First-principles data

interstitial hydrogen near the interfaces of Si$_{3}$N$_{4}$ with the two polar faces of Al$_{0.25}$Ga$_{0.75}$N, 2.0 Å into the Al0.25Ga0.75N from interface 2, the N face, (000-1), of Al0.25Ga0.75N against Si3N4, bonded to 1 N at charge +1, bonded to 3 Al at charge -1; HSE06 hybrid DFT (remark: one site in one model); net spin moment (charge state +1) 0.00 μB; length of the H atom's shortest bond, to N (charge state +1) 1.020 Å; intrinsic atomic orbital (IAO) charge of the H atom (charge state +1) 0.26 e
amorphous gallium zinc oxide (1:1 Ga:Zn) with one O replaced by N, at an O site originally bonded to Ga at 1.85 Å, Ga at 1.89 Å, Zn at 2.12 Å, Zn at 2.25 Å; DD-PBE0 (remark: a learned potential made the glass; not checked against measurements, and a related check on crystals missed; one site in one model); reaction energy of filling the O vacancy (negative if favourable) (from ½N2, charge 0 when empty and -1 when filled, Fermi level at the conduction band minimum) -1.13 eV; reaction energy of filling the O vacancy (negative if favourable) (from ½N2, charge +2 when empty and -1 when filled, Fermi level at the conduction band minimum) -3.22 eV
reaction Ru(Me-amd)2(CO)2* → Ru(Me-amd)(CO)2* + Me-amd* on Ru(10-15) precovered with 5.9 O per nm², 1.69 nm² cell, Me-amd: N,N'-dimethylacetamidinate; harmonic transition-state theory on RPBE//rev-vdW-DF2 (remark: the layer rearranges into a higher form than its reference, and a lower one may exist; the search may have missed a lower arrangement of the layer; may be too fast, as any rise to the separated fragments isn't counted); log10 of the reaction probability per collision from the gas (300 °C, if the layer doesn't block it) -17.0
atomic H adsorbed on Si-terminated Mo3Si(110) precovered with 14.8 H per nm², 1.35 nm² cell; r2SCAN+rVV10//rev-vdW-DF2 (remark: the same calculation in rev-vdW-DF2 missed its lab check on clean surfaces); formation energy (against H2(g)) -0.29 eV; change in adsorption energy from the clean surface (positive if weaker) -0.14 eV
the aqueous cleavage of the Si-O bond of SiF3-OAl(OH)2(H2O) (a cluster model of a silicate of Al) by OH⁻, 3 further explicit waters, etchant at 1 mol/L, associative path; LC-ωPBE-D3(BJ)/SMD//B3LYP-D4 (remark: this method missed its lab check; rough, as its top isn't a saddle; the metal has fewer neighbors than in many solids, so may react far more easily than its film; the metal may hold too few waters; forms with a further bridge, which can be much lower, were left out); Gibbs energy barrier at 25 °C (largest rise from the reactants or any minimum reached first) 35.8 kJ/mol; log10 of the Eyring rate per bond in s⁻¹ (25 °C, 1 mol/L of etchant) 6.5
amorphous In-Ga-Zn oxide (In:Ga:Zn = 4:1:1), In atom (bonded to 6 O; 3.75 Å from the defect) at interstitial H (charge -1; as H on metal; nearest metals In at 1.8 Å, In at 3.1 Å, In at 3.4 Å, In at 3.5 Å and In at 3.5 Å); r2SCAN meta-GGA (remark: not checked against measurements; a learned potential made the glass; usually not the lowest form at this charge; without the cell's charged background, about 0.2 eV higher per unit of positive charge; with the core hole its sign may differ); initial-state In 1s binding-energy shift (relative to its element's mean in the defect-free film) -0.62 eV; initial-state In 1s binding-energy shift (relative to the same atom without the defect) -0.06 eV
indium gallium oxide (amorphous, 3 In per 1 Ga), In atom (bonded to 6 O; to 5 O without the defect; 2.88 Å from the defect) at interstitial H (charge +1; as a hydroxyl; nearest metals In at 2.5 Å, In at 2.7 Å, In at 2.9 Å, In at 3.2 Å and In at 3.3 Å); r2SCAN meta-GGA (remark: such values missed their lab check, which had only other elements; a learned potential made the glass; the sign means little, as η is near 1); quadrupole coupling C_Q of ¹¹⁵In 196 MHz; field-gradient asymmetry η 0.90
OH⁻/N(CH$_{3}$)$_{4}$⁺ etching of the Ge-H bond of the Ge(GeH$_{3}$)$_{3}$-H cluster (model for Ge) in water, 3 further explicit waters, etchant at 1 mol/L, its parts already together, direct path with no adduct; ωB97M-V/SMD//B3LYP-D4 (remark: this method missed its lab check); Gibbs energy of the reactant complex relative to the separated reactants (25 °C) 19.9 kJ/mol; Gibbs energy of the intermediate relative to the separated reactants (with the bond broken and a new group on the center, 25 °C) 111.3 kJ/mol; Gibbs energy of the second transition state relative to the separated reactants (H transfer, 25 °C) 113.8 kJ/mol; Gibbs energy of the product complex relative to the separated reactants (25 °C) 13.7 kJ/mol
cobalt disilicide (CoSi$_{2}$) [Fm-3m], diffusion of interstitial Rh; optB86b-vdW on r2SCAN geometries (remark: not checked against measurements); migration barrier (in all three dimensions) 2.47 eV; solution energy at the highest saddle (against bulk Rh) 1.89 eV
aluminum nitride (AlN), Ga–H defect pair (Ga$_{Al}$–H$_{i}$), charge -1, Cs symmetry, local vibrational mode: the 3rd highest of 3; r2SCAN meta-GGA; isotope shift of the harmonic wavenumber (D in place of the defect's H) -372.1 cm-1; harmonic H/D wavenumber ratio (D in place of the defect's H) 1.368
bare Al(111), ordered monolayer of the thiol C6H6S (R-SH → RS* + ½ H2, R = phenyl), 4.15 molecules per nm², 2 per cell; rev-vdW-DF2 (remark: not checked against measurements; a thicker slab binds a little more weakly); reaction energy per molecule (from the uncoated surface and the gas, negative if favourable) -1.40 eV; reaction energy per area (from the uncoated surface and the gas, negative if favourable) -5.8 eV/nm²
quartz (silica) [P3$_{2}$21], Zr–Zr defect pair (Zr$_{Si}$–Zr$_{Si}$), net spin 0 μB at charge 0 and 1 μB at charge -1, in a metastable form at charge -1; r2SCAN meta-GGA (remark: the same atoms are lower as another defect; the pair isn't bound at some charges; such energies were too low in their lab check); vertical photoionization energy (electron release from charge -1) 1.33 eV; vertical emission energy if radiative (hole capture at charge -1) 5.28 eV
diamond(111) with one C–H bond at each surface C atom, band of the torsion of CH3 bonded to N (the higher in wavenumber of 2 such; 3 modes per cell) at the reacting site after the step C-H* + Hf(NMe2)4 → C-Hf(NMe2)3* + HNMe2, 0.9 nm² cell; DFT (PBEsol) (remark: the product may have lower forms); harmonic wavenumber (intensity-weighted mean) 338 cm-1
indium gallium oxide (amorphous, 1 In per 2 Ga), In atom (bonded to 5 O at 2.03 to 2.32 Å), defect-free, quenched sample 7; r2SCAN meta-GGA (remark: such values missed their lab check, which had only other elements; a learned potential made the glass); quadrupole coupling C_Q of ¹¹⁵In -258 MHz; field-gradient asymmetry η 0.69
m-hafnium oxide, La–Cu defect pair (La$_{Hf}$–Cu$_{i}$), charge 0; r2SCAN meta-GGA; Bader charge of Hf (one atom 3.1 Å from the defect's centre) 2.57 e; Bader charge of O (mean over 2 atoms 3.2 Å from the defect's centre) -1.33 e; Bader charge of O (mean over 2 atoms 3.4 Å from the defect's centre) -1.32 e; Bader charge of O (one atom 3.7 Å from the defect's centre) -1.37 e; Bader charge of O (one atom 3.8 Å from the defect's centre) -1.34 e; Bader charge of O (one atom 4.2 Å from the defect's centre) -1.35 e
wurtzite GaN alloyed with Be and Zr at 4.17% and 4.17% of the cation sites, respectively, stress-free, one quasi-random Ga44Be2Zr2N48 cell, single domain; HSE06 hybrid DFT (remark: not checked against measurements); piezoelectric constant e33 0.85 C/m²; piezoelectric constant e31 -0.40 C/m²; piezoelectric constant e15 -0.27 C/m²; piezoelectric constant e31,f of a clamped film -0.63 C/m²
WSi2 [I4/mmm], H migration by the interstitial mechanism, no tunneling, in the fastest direction, within the (001) plane; r2SCAN + harmonic transition-state theory (remark: not checked against measurements); log10 of the diffusivity in m²/s (100 °C) -10.6; log10 of the diffusivity in m²/s (400 °C) -8.6; log10 of the diffusivity in m²/s (800 °C) -7.6; activation energy of diffusion (Arrhenius slope at 400 °C) 0.34 eV; log10 of the diffusion prefactor D0 in m²/s (400 °C) -6.0
aqueous Ga(OH)$_{2}$(H$_{2}$O)-OGa(OH)$_{2}$(H$_{2}$O) + H$_{2}$SO$_{4}$ reaction (Ga–O cleavage, Ga$_{2}$O$_{3}$ cluster model), 3 further explicit waters, etchant at 1 mol/L, its parts already together, a path on which the metal first binds the new group; ωB97M-V/C-PCM//B3LYP-D4 (remark: this method missed its lab check; includes the metal's uptake of water; the metal may hold too few waters; forms with a further bridge, which can be much lower, were left out); Gibbs energy of the reactant complex relative to the separated reactants (25 °C) -65.4 kJ/mol; Gibbs energy of the first transition state relative to the separated reactants (Ga-O forms, 25 °C) -50.5 kJ/mol; Gibbs energy of the intermediate relative to the separated reactants (with the bond whole and a new group other than water on the metal, 25 °C) -103.1 kJ/mol; Gibbs energy of the second transition state relative to the separated reactants (Ga-O breaks and H transfer, 25 °C) -40.7 kJ/mol; Gibbs energy of the product complex relative to the separated reactants (25 °C) -77.4 kJ/mol
4H-SiC(000-1) surface with every top C atom bearing one H, once 2.0 HCl/nm² have been adsorbed, 0.98 nm² cell; r2SCAN+rVV10 (remark: a rebuilt layer, which a real surface needn't reach; from a provisional projection; on the hexagonally stacked one of this polytype's two terraces); mean Cl-Si ICOHP (added Cl bonded to 1 Si) -6.89 eV; mean Cl-Si bond order ICOBI (added Cl bonded to 1 Si) 0.81
aqueous-phase B–O cleavage of the borosilicate glass model B(OH)F–OSi(OH)$_{3}$ by the H$_{3}$PO$_{4}$/H$_{3}$O⁺ combination, 3 further explicit waters, etchant at 1 mol/L, its parts already together, associative path; PBE0-D3(BJ)/SMD//B3LYP-D4 (remark: this method missed its lab check); Gibbs energy barrier at 25 °C (largest rise from the reactants or any minimum reached first) 52.9 kJ/mol; log10 of the Eyring rate per bond in s⁻¹ (25 °C, 1 mol/L of preassociated etchant) 3.5
perovskite-type SrZrO$_{3}$ in which sodium replaces 1 of the strontium atoms and fluorine replaces 1 of the oxygen atoms in 8 formula units, lowest arrangement found, stress-free, space group Pm, pseudocubic axes a ≤ b ≤ c; r2SCAN+rVV10 (remark: not checked against measurements; includes local shifts around the defects); mean polar displacement of Zr along a 0.025 Å; mean polar displacement of Zr along b 0.010 Å; mean polar displacement of Zr along c 0.000 Å
bare rutile TiO2(110), surface O atom (bonded to Ti, and to Mo of the adsorbate; 0.7 Å above the adsorbate-free surface's top heavy atom) beside reacted MoF6 (split into F4MoO (with O from the slab, on O and Ti) and 2 × F (on Ti)), coverage 0.87 per nm²; r2SCAN on r2SCAN+rVV10 geometries (remark: other products may be lower); Bader charge of O (ground state) -1.00 e; Bader charge of O (with the core hole, counting its charge) -0.67 e
hydroxylated m-ZrO$_{2}$(-111) slab with 4.5 bridge-bonded OH per nm² of surface, C atom (in C2H6Ga; bonded to 3 H and Ga; one of 2 alike) of the adsorbed product of the step O-H* + GaMe3 → O-GaMe2* + CH4, coverage 0.75 per nm²; HSE06 ΔSCF on r2SCAN+rVV10 geometries (remark: not checked against measurements; the product may have lower forms); core-level C 1s binding-energy shift (relative to C bonded to 3 H and Ga in gaseous GaMe3) -1.18 eV
the reaction O3* → O2* + O* on Ir(211) precovered with 9.1 O per nm², 1.09 nm² cell; rev-vdW-DF2 (remark: not checked against measurements; the layer rearranges into a higher form than its reference, and a lower one may exist; an adsorbed state may be short-lived; it may split as it lands; the layer has a lower arrangement that the search missed; the search may have missed a lower arrangement of the layer); reaction energy (each species adsorbed separately) -2.39 eV
OH-functionalized Si(100)-(2×1) with one OH/H pair on each dimer, identically oriented throughout the row, reaction O-H* + O-SiH2(NEt2)* → (O)2SiH2* + HNEt2 (later ligand exchange; following O-H* + SiH2(NEt2)2 → O-SiH2(NEt2)* + HNEt2; the grafted Si is bonded to one O of the surface), 1.18 nm² cell; r2SCAN+rVV10 (remark: may be largely strain); change in the cell's outward dipole (after the step, with any gaseous product gone, from the surface before the step) -0.40 e Å
antipolar Pbca phase of ZrO$_{2}$ with Ga substituted on 6.25% of the cation sites and 1.56% of the O sites vacant for charge compensation, clamped to the polar phase's (111) plane at +2% biaxial strain, in its own lowest orientation, one quasi-random Zr30Ga2O63 cell; HSE06 on r2SCAN+rVV10 geometries (remark: not checked against measurements); highest filled level relative to the polar Pca21 film's (aligned at the anions) -0.05 eV; lowest empty level relative to the polar Pca21 film's (aligned at the anions) 0.13 eV
H$_{3}$PO$_{4}$-assisted hydrolysis of the Si–N bond in the SiCN cluster model SiF$_{3}$-NHCH$_{3}$ in aqueous solution, 3 further explicit waters, etchant at 1 mol/L, associative path; ωB97M-V/C-PCM//B3LYP-D4 (remark: this method missed its lab check; ωB97M-V's Si-N barriers are far below those from measured etch rates); Gibbs energy barrier at 25 °C (largest rise from the reactants or any minimum reached first) 50.5 kJ/mol; log10 of the Eyring rate per bond in s⁻¹ (25 °C, 1 mol/L of etchant) 3.9
RuTi [Pm-3m], Ru-site Mg, rich limits set by the pure elements or spontaneous vacancies, ignoring other compounds; RPBE on r2SCAN geometries (remark: not checked against measurements); solution energy (Ru-rich, Mg from bulk Mg) 2.12 eV; solution energy (Ti-rich, Mg from bulk Mg) 0.64 eV
perovskite KTaO3 with 4 Nb for Ta in 8 formula units, one quasi-random cell, stress-free, space group Cc; r2SCAN+rVV10 (remark: not checked against measurements); share of O in the valence band edge 1; share of Nb in the conduction band edge 0.57; share of Ta in the conduction band edge 0.32; share of O in the conduction band edge 0.10
bare W(110), Cl atom (in Cl3W; bonded to W, and to 2 W of the surface) of the adsorbed product of the step WCl4* → WCl3* + Cl* (earlier: WCl5 dissociates at its bond to Cl), coverage 0.88 per nm²; PBEsol ΔSCF on r2SCAN+rVV10 geometries (remark: its lab check passed, but had no case like this; the product may have lower forms); core-level Cl 2p3/2 binding energy (from the Fermi level, calibrated to one measured line) 199.56 eV
Al(N(CH3)2)2 adsorbed on Al/Rh-terminated RhAl(110) precovered with 11.9 Al per nm², 1.01 nm² cell; rev-vdW-DF2; work function change on adsorption -1.33 eV; highest harmonic wavenumber of the adsorbate 2991 cm-1
initially bare tetragonal SrTiO3(001), SrO-ended, after replacing 14.9 O per nm² by S, 1.21 nm² cell; HSE06//r2SCAN+rVV10 (remark: a rebuilt layer, which a real surface needn't reach; the slab may be too thin); highest occupied level of the slab's upper half (relative to vacuum) -5.42 eV; lowest unoccupied level of the slab's upper half (relative to vacuum) -3.61 eV